DFT results

When a slab cut parallel to the (100) plane of Hf2Te (ca. 8 Å thick, outermost hafnium exchanged for titanium) is calculated with HSE06, the magnetic moment per atom is 0.5 μB/atom.